Computed values

PBEsol ΔSCF on r2SCAN+rVV10 geometries run on a-SiO2 functionalized with OH at 4.1 groups/nm², C atom (in C2H5S; bonded to 3 H and C) of the adsorbed product of the step OH* + EtSH → SEt* + H2O, surface coverage 0.69 nm⁻² (remark: not checked against measurements; one small patch, and a learned potential made the glass; the surface is metastable, as it has a lower form; the product may have lower forms) finished: core-level C 1s binding-energy shift (relative to C bonded to 3 H and C in gaseous EtSH) = -0.57 eV
PBEsol ΔSCF on r2SCAN+rVV10 geometries run on pristine Ru(0001), C atom (in C2H6Si; bonded to 3 H and Si, and to Ru of the surface) of the adsorbed product of the step SiMe3* → SiMe2* + Me* (earlier: SiMe3(NMe2) dissociates at its bond to NMe2), surface coverage 0.99 nm⁻² (remark: not checked against measurements; the product may have lower forms) finished: core-level C 1s binding-energy shift (relative to C bonded to 3 H and Si in gaseous SiMe3(NMe2), after adding the adsorbate-free surface's work function) = -0.87 eV
HSE06 ΔSCF on r2SCAN+rVV10 geometries run on hydroxyl-covered monoclinic HfO2(001) with a bridging OH density of 7.6 × 10¹⁴ cm⁻², C atom (in C6H16HfN2; bonded to 3 H and N; one of 2 alike) of the adsorbed product of the step O-H* + O-Hf(NEtMe)3* → (O)2Hf(NEtMe)2* + HNEtMe (earlier: Hf(NEtMe)4 binds at O-H and loses NEtMe as HNEtMe), surface coverage 0.95 nm⁻² (remark: not checked against measurements; the product may have lower forms) finished: core-level C 1s binding-energy shift (relative to C bonded to 3 H and N in gaseous Hf(NEtMe)4) = -0.26 eV
PBEsol ΔSCF on r2SCAN+rVV10 geometries run on hydroxylated α-Al2O3(0001), with 15.3 bridging OH per nm², C atom (bonded to 3 H and Al; one of 2 alike) of intact adsorbed AlMe2F, coverage 0.73 per nm² (remark: not checked against measurements) finished: core-level C 1s binding-energy shift (relative to C bonded to 3 H and Al in gaseous AlMe2F) = -2.29 eV
r2SCAN ΔSCF on r2SCAN+rVV10 geometries run on Mo(110) slab with a p(2×1) array of O adatoms in threefold-coordinated hollows (½ monolayer), C atom (in C4H9S; bonded to 2 H and 2 C; one of 2 alike) of reacted BuSH (split into C4H9S (on Mo) and H (on Mo)), surface coverage 0.89 nm⁻² (remark: not checked against measurements; other products may be lower; the hole is probably overscreened in this small cell) finished: core-level C 1s binding-energy shift (relative to C bonded to 2 H and 2 C in gaseous BuSH, 1.52 and 1.53 Å from its heavy neighbours, after adding the adsorbate-free surface's work function) = -0.92 eV, final-state (screening) part of the C 1s shift (relative to C bonded to 2 H and 2 C in gaseous BuSH, 1.52 and 1.53 Å from its heavy neighbours, after adding the adsorbate-free surface's work function) = -1.52 eV